We ran DFT-LDA on monoclinic FeMo$_{2}$Ni$_{2}$ (space group C2/m, #12) (remark: not the ground state; doubtful: it includes the strain energy of another functional's geometry) and found that its mixing enthalpy with respect to C2/m Fe$_{3}$Ni$_{2}$ and C2/m Mo$_{3}$Ni$_{2}$ is -16.82 meV per atom.